First-principles data

Q: What does r2SCAN+rVV10 give for tetragonal C₁₆H₄AgCl₄N₈ in I4₁/a?
A: The optical reflectivity R at 450 nm is 6 %, the optical reflectivity R at 550 nm is 16 %, the optical reflectivity R at 633 nm is 24 % and the optical reflectivity R at 650 nm is 24 %.

Task: estimate the r²SCAN result for orthorhombic Mg₈Zn₂In in Immm.
Answer: plasma energy 5.86 eV, root-mean-square Fermi velocity 9.42 ×10⁵ m/s, product of electrical resistivity ρ and carrier mean free path λ 14.1 ×10⁻¹⁶ Ω m², min. plasma freq. 5.63 eV, maximum plasma frequency 6.19 eV and resistivity scaling figure of merit ρλ for the best axis 12.9 ×10⁻¹⁶ Ω m²